{"formula": "the gas-phase dissociation SnF3Br⁻ → SnF2Br + F⁻", "xc": "ωB97M-V//ωB97X-D3(BJ)", "remark": "not checked against measurements", "dissociation energy (T = 0 K) [eV]": 3.79}
{"formula": "quartz (SiO₂)", "sg": "P3₂21", "case": "(B_Si + C_O) complex, charge +1, atom: O with 1 C at 1.28 Å and 1 Si at 1.76 Å, 1.3 Å from the defect", "xc": "r2SCAN", "O Bader charge q (ground state) [e]": -1.30, "Δq_Bader(O) relative to the pristine bulk [e]": 0.32}
{"formula": "diffusion of the Al vacancy along the metastable form of the coincidence interface of Al3Sc(111) with N-terminated wurtzite AlN(000-1)", "case": "matched at 4:13 surface cells, rotated by 13.9°, AlN strained by 3.2% and 3.2%", "xc": "RPBE", "remark": "the same calculation in r2SCAN missed its lab check; an idealized interface; the clean interface may be only metastable", "point-defect segregation energy from bulk Al₃Sc (negative if exothermic) [eV]": -0.98}
{"formula": "the gas-phase dissociative ionization e⁻ + SnHI2 → SnI2 + H⁺ + 2 e⁻", "xc": "CCSD(T)//ωB97X-D3(BJ)", "remark": "not checked against measurements", "thermodynamic threshold energy at 0 K [eV]": 14.80}
{"formula": "amorphous In-Ga-Zn oxide (In:Ga:Zn = 3:2:1)", "case": "O atom (bonded to 1 In, 2 Ga and 1 Zn; 3.68 Å from the defect) at an O vacancy holding one H (charge +1; as H on metal; the missing O was bonded to 2 In and 1 Zn; nearest metals In at 1.9 Å, Zn at 2.3 Å, In at 2.6 Å, Ga at 2.9 Å and Ga at 3.3 Å)", "xc": "r2SCAN", "remark": "not checked against measurements; a learned potential made the glass; includes a lasting rearrangement of the glass; without the cell's charged background, about 0.2 eV higher per unit of positive charge; with the core hole its sign may differ", "initial-state O 1s core-level binding energy shift relative to the O average in the defect-free film [eV]": 0.93, "ΔEB(O 1s, initial state) with respect to the same site in the defect-free cell [eV]": 0.40}
{"formula": "gas-phase reaction MoO2Br2 + Si(CH3)(OSiH3)3 → MoO2(CH3)Br + SiBr(OSiH3)3", "case": "second reactant: a molecular model of a methyl; surface modeled: a low-k organosilicate", "xc": "r²SCAN-D4//ωB97X-D3(BJ)", "remark": "not checked against measurements", "molar reaction enthalpy ΔrH at T = 298 K [kJ/mol]": 47.3}
{"formula": "a-InZnO (In:Zn = 1:1)", "case": "In atom (bonded to 5 O; to 4 O without the defect; 3.78 Å from the defect) at interstitial H (charge +1; as a hydroxyl; nearest metals In at 2.5 Å, In at 2.7 Å, In at 2.7 Å, Zn at 2.8 Å and Zn at 2.9 Å)", "xc": "HSE06 on r²SCAN geometries", "remark": "such values missed their lab check, which had only other elements; a learned potential made the glass; includes a lasting rearrangement of the glass", "nuclear quadrupole interaction constant C_Q(¹¹⁵In) [MHz]": -407}
{"formula": "rutile SnO2", "sg": "P42/mnm", "case": "interstitial O, charge +1, C1 but nearly C2 symmetry, local vibrational mode: the 2nd highest of 2, in a phonon gap", "xc": "r2SCAN", "normalised kinetic energy distribution (KED) weight in the mode for a neighbouring O atom 1.33 Å away from the defect's O": 0.41, "proportion of the vibrational mode's kinetic energy localised on the oxygen of the defect": 0.31, "fractional contribution to the mode kinetic energy from an O atom in the neighbourhood of the defect": 0.08, "kinetic energy fraction of the mode localized on a Sn neighbor at 2.10 Å from the defect O": 0.03, "tilt of the defect O atom's oscillation direction away from the c-axis [°]": 86}
{"formula": "gaseous InHCl", "case": "name: chlorohydridoindium", "xc": "r²SCAN-D4//ωB97X-D3(BJ)", "remark": "not checked against measurements", "IP_vert [eV]": 8.51, "AIE [eV]": 7.50, "vertical first electron affinity [eV]": 1.59, "AEA [eV]": 2.08, "vertical detachment energy of the anion [eV]": 2.33}
{"formula": "fcc Ir(111)/Ta-terminated rocksalt TaN(111)/fcc Ir(111) heterostructure with a TaN thickness of 3 atomic planes", "case": "listed from the bottom up, matched at 4:3:4 surface cells, strained by up to 0.7%, each crystal's close-packed rows turned from the last one's by 30° then 30°, the two leads aligned", "xc": "r2SCAN", "remark": "an idealized interface", "interlayer distance from the underlying Ir to the TaN [Å]": 2.21, "min. Ir-N interatomic distance, Ir/TaN (bottom interface) [Å]": 3.58, "min. Ir-Ta interatomic distance, Ir/TaN (bottom interface) [Å]": 2.47}
{"formula": "amorphous In-Ga-Zn oxide (In:Ga:Zn = 1:1:2)", "case": "Ga atom (bonded to 4 O at 1.82 to 1.91 Å) (the higher in coupling of 2 such), defect-free, quenched sample 1", "xc": "r2SCAN", "remark": "such values missed their lab check; a learned potential made the glass", "C_Q (e²qQ/h) of ⁷¹Ga [MHz]": 22.1, "quadrupolar asymmetry parameter ηQ": 0.50}
{"formula": "a-InGaZnO₄ cooled at a rate of 3 × 10¹² K/s", "case": "O atom (neighbours Ga at 1.84 Å (which has 4 O), Ga at 1.87 Å (4 O), Zn at 1.97 Å (4 O)), defect-free, quenched sample 4, 1 eV broadening, energy scale calibrated to ZnO's measured peak", "xc": "r²SCAN with half a core hole", "remark": "such values missed their lab check; a learned potential made the glass", "oxygen K-edge XAS onset (0.25 Mb cross-section threshold) [eV]": 532.63, "O K-edge XAS centroid (528–548 eV) [eV]": 539.02, "oxygen K-edge absorption peak energy (1st of 2 peaks) [eV]": 535.7, "position of the 2nd of 2 oxygen K-edge absorption peaks [eV]": 542.9}
{"formula": "bare monoclinic ZrO2(-111)", "case": "surface Zr atom (bonded to 7 O, and to O of the adsorbate; 1.5 Å below the adsorbate-free surface's top heavy atom) beside reacted H2O2 (split into HO2 (on Zr) and H (on O)), coverage 0.75 per nm²", "xc": "r²SCAN ΔSCF on r²SCAN+rVV10 geometries", "remark": "its lab check passed, but had no case like this; its calibration, in a metal, may not carry over; other products may be lower; less sure for a transition metal in a compound", "Zr 3d5/2 core-electron binding energy (CEBE) from the adsorbate-free substrate's vacuum level on a scale anchored to one measured line [eV]": 186.87}
{"formula": "GaAl₇N₈", "sg": "Cm", "case": "As_Al, an ordered alloy, on the 2a site with 4 N neighbours at a mean 1.90 Å", "xc": "DD-RSH-CAM", "remark": "a further charge may be stable", "q_max (stable charge states) [e]": 2, "lowest stable charge state q [e]": -2}
{"formula": "4H-SiC(0001), with one OH on each top Si atom", "case": "ordered monolayer of the silanetriol C18H40O3Si (O-H* + R-Si(OH)3 → O-Si(OH)2R* + H2O, R = octadecyl)", "xc": "optB88-vdW on rev-vdW-DF2 geometries", "remark": "not checked against measurements; on the hexagonally stacked one of this polytype's two terraces; the silanes aren't cross-linked; a small difference, which magnifies errors", "differential reaction energy per molecule from 4.07 to 4.88 molecules/nm² (negative = favorable) [eV]": 1.6}
{"formula": "aqueous-phase reaction H₂SO₄ = HSO₄⁻ + H⁺", "case": "ligand, in any protonation state: sulfate", "xc": "LC-ωPBE-D3(BJ)/SMD//B3LYP-D4 with no outer waters and a literature proton hydration energy", "remark": "the same calculation in ωB97M-V/SMD missed its lab check; the method's mean absolute error on like measurements is 3.8 log units", "pKa (25 °C)": -8.6}
{"formula": "c-C(CHCH)CCHCHCHCH/Mo(321)", "xc": "rev-vdW-DF2", "remark": "this method missed its lab check", "formation energy ΔEf with respect to gaseous CH₄ and H₂ [eV]": 6.08}
{"formula": "reaction RuOF4(g) + 4/3 BH3(g) → Ru(s) + 4/3 BF3(g) + H2(g) + H2O(g)", "xc": "optB88-vdW//rev-vdW-DF2", "remark": "this method missed its lab check, putting depositions too far uphill", "ΔE_elec of reaction [eV]": -10.00, "reaction free energy ΔG(T = 200 °C, pi = 1 bar for each gas) [eV]": -10.40, "reaction free energy ΔG(T = 300 °C, pi = 1 bar for each gas) [eV]": -10.50, "reaction free energy ΔG(T = 400 °C, pi = 1 bar for each gas) [eV]": -10.60}
{"formula": "bare monoclinic HfO2(-111)", "case": "ordered monolayer of the phosphonic acid C11H26NO3P (R-PO(OH)2 → RPO3H* + H*, R = 11-aminoundecyl, H* on a surface anion)", "xc": "r²SCAN+rVV10 on rev-vdW-DF2 geometries", "remark": "this kind of calculation missed its lab check; at one density or more, a proton has passed between the heads, so the equation gives their average form; at one density or more, protons moved, so the layer isn't quite the equation's product", "more stable of the coverages 2.29 and 4.58 by energy per molecule [molecules/nm²]": 2.29}
{"formula": "bare, unpassivated amorphous Al₂O₃", "case": "Cl atom (bonded to Al of the surface) of reacted HfCl4 (split into Cl3Hf (on Al and O) and Cl (on Al)), coverage 0.90 per nm²", "xc": "HSE06 ΔSCF on r²SCAN+rVV10 geometries", "remark": "not checked against measurements; one small patch, and a learned potential made the glass; other products may be lower", "Cl 2p3/2 binding energy shift relative to Cl bonded to Hf in gas-phase HfCl₄ [eV]": -1.91}
{"formula": "thermal ALD of Rh on Rh(111) using sequential pulses of Rh(acac)3, HI and H₂", "case": "doses: 10 Pa for 2 s then 100 Pa for 10 s then 100 Pa for 10 s, with 5 s purges, acac: acetylacetonate", "xc": "a mean-field microkinetic model on rev-vdW-DF2 (worse than guessing on published processes)", "remark": "this model missed its lab check; the model has no sink for the precursor's carbon, so any that stays limits growth; rests on which adsorbates are assumed to crowd each other; the precursor may go on decomposing, so the real window may end far lower; the film may be impure; by-products leave only because the model's crowding weakens their binding", "ALD window start temperature (temperature scan 50 to 400 °C) [°C]": 200}
{"formula": "bare (110) face of tungsten", "case": "reaction Mo(C6H6)2 → C12H11Mo* + H* (by C-H scission) at a full inhibitor layer of bis(dimethylamino)dimethylsilane (bound by SiMe2(NMe2)2 → SiC4H12N* + C2H6N*; 1.3 per nm²), less one molecule per cell,, 1.48 nm² cell, gas at 10 Pa", "xc": "transition-state theory on rev-vdW-DF2//r²SCAN+rVV10", "remark": "not checked against measurements; a structure isn't fully relaxed; assumes that the H is carried off; with estimated vibrations", "log10(net TOF / s⁻¹) at 150 °C, without competing reactions": 4.2, "log10(net TOF / s⁻¹) at 250 °C, without competing reactions": 4.2, "log10(net TOF / s⁻¹) at 350 °C, without competing reactions": 4.1}
{"formula": "In-Ga-Zn oxide (amorphous, 1:3:2 metal atomic ratio)", "case": "O atom (bonded to 2 Ga and 1 Zn; 2.72 Å from the defect) at interstitial H (charge +1; as a hydroxyl; nearest metals Ga at 2.3 Å, Zn at 2.4 Å, Zn at 2.7 Å, Zn at 2.7 Å and Ga at 3.2 Å)", "xc": "r2SCAN", "remark": "not checked against measurements; a learned potential made the glass; without the cell's charged background, about 0.2 eV higher per unit of positive charge; with the core hole its sign may differ", "initial-state O 1s core-level binding energy shift relative to the O average in the defect-free film [eV]": 0.28, "ΔEB(O 1s, initial state) with respect to the same site in the defect-free cell [eV]": 0.22}
{"formula": "CsCl-type LuPd", "sg": "Pm3̄m", "case": "r2SCAN structure", "xc": "HSE06 + Boltzmann transport with a constant relaxation time", "remark": "the same calculation in r2SCAN missed its lab check on Hall coefficients for a constant mean free path", "ordinary RH (295 K, B → 0) [×10⁻¹⁰ m³/C]": -0.702}
{"formula": "wurtzite AlN", "sg": "P63mc", "case": "interstitial H, net spin 0 μB at charge +1 and 1 μB at charge 0, in a metastable form at charge 0", "xc": "HSE06", "remark": "one charge is never the lowest (negative U); from an extrapolated curve; such values missed their lab check", "relaxation energy in charge state 0, from the equilibrium geometry of charge state +1 [eV]": 1.37, "S (q = 0, from the q = +1 geometry)": 32}
{"formula": "H-terminated Si(001)-(2×1)", "case": "band of the scissor of SiH2 bonded to two Si (one mode per cell) at the reacting site before the step H* + H* → H2(g) (with both atoms from the first of two neighbouring top atoms that aren't dimerised (SiH-H and GeH-H); each site atom also has an outer H), 2.4 nm² cell", "xc": "r²SCAN+rVV10", "harmonic wavenumber [cm-1]": 911, "harmonic freq. (deuterated, H → D) [cm-1]": 657}
{"formula": "dimethylaluminum chloride on Ge(100)(2×1) with one Cl on every dimer atom", "case": "coverage 0.78 per nm², intact", "xc": "HSE06-D3//r²SCAN+rVV10", "remark": "not checked against measurements; at best metastable, as a reacted form is lower in r2SCAN+rVV10", "E(adsorbate/surface) − E(surface) − ½E([AlMe2Cl]2) [eV]": 0.02}
{"formula": "zinc-blende SiGe", "sg": "F-43m", "case": "vacancy of Si, an ordered alloy, net spin 2 μB at charge 0 and 3 μB at charge -1, in a metastable form at charge 0", "xc": "DD-r²SCAN", "remark": "the spin is unsure; from an extrapolated curve; such barriers missed their lab check, and real ones can be far lower", "classical barrier to electron trapping by the defect in charge state 0, from configuration-coordinate curves [eV]": 0.85}
{"formula": "gas-phase reaction BiEtCl2 → BiCl2 + Et", "xc": "ωB97M-V//PBE0-D3(BJ)", "remark": "not checked against measurements", "bond-breaking enthalpy at 298 K [kJ/mol]": 197.7, "reaction free energy at 298 K and 1 bar [kJ/mol]": 142, "reaction free energy at 500 K and 1 bar [kJ/mol]": 104, "reaction free energy at 700 K and 1 bar [kJ/mol]": 65}
{"formula": "*CH₃CH(CH₃)OH → *CH₃CH(CH₂)OH + *H on Ir(111) predosed with fluorine to 11.6 atoms nm⁻²", "case": "1.03 nm² cell", "xc": "optB88-vdW//rev-vdW-DF2", "remark": "the same calculation in rev-vdW-DF2 missed its lab check on clean surfaces' barriers", "intrinsic activation energy of the surface step, from the adsorbed reactant [eV]": 0.60, "change in apparent activation energy relative to the clean surface, both measured from the gas phase [eV]": -1.68}
{"formula": "gas-phase dissociative electron attachment e⁻ + GaCl(NMe2)2 → Ga(NMe2)2 + Cl⁻", "xc": "PBE0-D3(BJ)//ωB97X-D3(BJ)", "remark": "not checked against measurements", "thermodynamic threshold energy at 0 K [eV]": 0.97}
{"formula": "gas-phase dissociative electron attachment e⁻ + ZnEt(iPr) → Zn(iPr) + C2H5⁻", "xc": "B2GP-PLYP-D3(BJ)//ωB97X-D3(BJ)", "remark": "not checked against measurements", "thermodynamic threshold energy at 0 K [eV]": 2.99}